Crystal  Symmetry  Case  Functional  Remark  Result
Hg2CuTi-type Mn2CoGe  -  point defect Fe_Ge, on 1 of 8 sublattice sites  DFT (PBEsol)  doubtful  substitution energy 0.94 eV
monoclinic TiSiO4 (titanium orthosilicate)  #14  (001) slab, 9.5 Å thick film  HISS  doubtful: it includes the strain energy of another functional's geometry  surface energy 1.30 J/m²